Simulation summary

Crystal & Symmetry & System & Method & Remark & Result \\
\hline
SrPbZnReO6 & I-4 & - & WC & doubtful: it includes the strain energy of another functional's geometry & energy of mixing ΔE$_{mix}$ (reference states: Sr$_2$ZnReO$_6$ and Pb$_2$ZnReO$_6$, both in space group I4/m) 1.056 meV per atom \\
Cu$_6$La$_2$Sr & - & slab cut parallel to the (10$\bar{1}$0) plane, ~13 Å thick ({11-20} of the parent hexagonal lattice), outermost Cu replaced by Ni & HISS & - & workfunction 3.14 eV \\
Pt$_3$NiGe$_2$ & Pmc2$_1$ & - & DFT-LDA & doubtful: it includes the strain energy of another functional's geometry & ΔH$_f$ -0.31 eV/atom \\
MnP-type nickel monosilicide & - & (001) face, 8.3 Å slab & r2SCAN meta-GGA & - & surface energy 2.04 J m-2 \\
Ba (barium metal) & - & slab cut parallel to the (0001) plane, about 14 Å thick, with europium in place of the outermost barium & PBEsol+SOC & doubtful & D(E) averaged from about 0.2 eV below to about 0.2 eV above E$_F$ 1.809 states/eV per atom \\
ordered In$_{0.8}$Ga$_{0.2}$Te$_{0.8}$Se$_{0.2}$ & Imm2 & (100) face, 6.4 Å slab & r2SCAN meta-GGA & - & D(E) averaged from about 0.2 eV below to about 0.2 eV above E$_F$ 0.407 states/eV per atom \\
Pb$_6$Se$_5$ & C2/m & Ga$_\text{Pb}$ defect (site 2 of 2), on 1 of 18 sublattice sites & r2SCAN meta-GGA & - & D(E) averaged from about 0.4 eV below to about 0.4 eV above E$_F$ 0.194 states/eV per atom \\
MgBeSe2 & I-42d & Sb substituting for Se, 1 in 16 & r2SCAN meta-GGA & - & total spin moment per cell 0.999 μ_B; maximum atom-resolved spin moment 0.296 μ_B \\